DFT results

Crystal	Space group	Case	Theory	Ionization potential [eV]
Ba2GeO2S2	P21/m	(010) facet, 6.1-Å-thick slab	r²SCAN	5.58
stannite copper cadmium germanium sulfide	-	(100) facet, 13.6-Å-thick slab	r²SCAN	5.97
NiRb2Sb2	Cmcm	(100) facet, 14.7-Å-thick slab	HISS+SOC	3.48
HfSeH2	R-3m	two-dimensional structure, 2L	GGA-PBEsol	5.38
GaAlCl4	P21/c	(001) surface, 14.1 Å film	r²SCAN	7.48
lanthanum orthoantimonate (LaSbO4)	C2/c	(001) facet, 10.2-Å-thick slab	optB88-vdW	5.72
HgZnS2	Pna21	(010) surface, 11.9 Å film	HSE	6.48
PtS2	P63mc	sheet, 1 layer	r2SCAN+D3(BJ)	6.64